At the LDA level, a freestanding sheet of plumbous bromide shows a mean electron effective mass of 0.29 m_e.

According to LDA, ScGa₂AlN₄ (Cm) (remark: doubtful) has a mean electron effective mass of 0.43 m_e.

At the PBEsol level, CuScSe₂ (I-42d) shows a mean electron effective mass of 1.13 m_e.

At the LDA (VWN) level, a sheet of Ge2SSe (remark: doubtful) shows a mean electron effective mass of 0.20 m_e.

At the LDA level, ScGa₂AlO₆ (Cm) (at 5 GPa) shows a mean electron effective mass of 0.34 m_e.

At the PBEsol level, Ca₂SrP₂O₈ (R-3m) shows a mean electron effective mass of 1.36 m_e.

At the PBEsol level, YLuTa₂O₈ (P2) (-2.4% (010) biaxial strain) shows a mean electron effective mass of 1.63 m_e.

According to r2SCAN, Mg3SnZr2O9 (Cmmm) (at 12 GPa) has a mean electron effective mass of 0.38 m_e.